DFT results

crystal	space group	case	functional	remark	electron effective mass [electron masses]
Sr2CdZnO2Te2	P3m1	-	DFT (r2SCAN)	-	0.23
Ca$_3$SrGe$_4$O$_{12}$	Pm	-	DFT-PBEsol	-	0.54
Cu$_2$BaO$_2$	I4$_1$/amd	-	r2SCAN+D4	-	0.37
ZnHg$_2$SSe$_2$	Cmc2$_1$	-	DFT (r2SCAN)	doubtful: the gap is so narrow that the bands may be inverted	0.03
tetragonal urea (CH$_4$N$_2$O)	-	at p = 6 GPa	HSE06+D3	-	0.77
AuK$_2$Cs$_3$Sb$_2$	R-3m	-	DFT-PBEsol	-	0.20
IFCl$_2$	P-1	-	r2SCAN+D3(BJ)	-	0.82
C$_4$H$_4$N$_2$O$_3$	P-1	at p = 3 GPa	r2SCAN+D4	-	1.82